First-principles data

According to HSE06, oxygen vacancy (V_O) in the vicinity of the Al₂O₃/Al₀.₂₅Ga₀.₇₅N(0001) interface (N-face (0001̄) Al₀.₂₅Ga₀.₇₅N/a-Al₂O₃ interface 2, site 1.1 Å into the Al₂O₃, bonded to 3 Al) (remark: one site in one model; one charge is only metastable; the glass itself may hold the carrier; the defect moves or rebonds away from this site; not converged with the cell's size; this method missed its lab check) has a vertical trap level above EV of Al₀.₂₅Ga₀.₇₅N, charge state -2 → -1 of 3.60 eV, a Franck-Condon shift in the final state of the -2 → -1 charge transition of 0.74 eV and a configuration coordinate displacement ΔQ for the -1/-2 transition of 3.1 amu^½ Å.
According to HSE06, an N vacancy near the interface of Si3N4 on the polar faces of Al0.25Ga0.75N (0.8 Å into the Al0.25Ga0.75N from interface 2, the N face, (000-1), of Al0.25Ga0.75N against Si3N4, at a site bonded to 3 Ga + 1 Si) (remark: one site in one model; one charge is only metastable; not converged with the cell's size; this method missed its lab check) has a vertical trap level above EV of Al₀.₂₅Ga₀.₇₅N, charge state -2 → -3 of 4.85 eV, a Franck-Condon shift in the final state of the -2 → -3 charge transition of 0.45 eV, a vertical trap level above EV of Al₀.₂₅Ga₀.₇₅N, charge state -3 → -2 of 3.72 eV, a Franck-Condon shift in the final state of the -3 → -2 charge transition of 0.69 eV and a configuration coordinate displacement ΔQ for the -2/-3 transition of 2.6 amu^½ Å.
At the HSE06 level, a Ga dangling bond back-bonded to three N atoms near the interface of SiO₂ on the polar faces of Al₀.₂₅Ga₀.₇₅N (0.6 Å into Al₀.₂₅Ga₀.₇₅N from its metal-face (0001) plane, which forms interface 1 with SiO₂) (remark: one site in one model; this method failed its lab check on Si and SiC) shows a vertical trap level above EV of Al₀.₂₅Ga₀.₇₅N, charge state 0 → +1 of 1.80 eV, a Franck-Condon shift in the final state of the 0 → +1 charge transition of 1.28 eV and a configuration coordinate displacement ΔQ for the +1/0 transition of 4.4 amu^½ Å.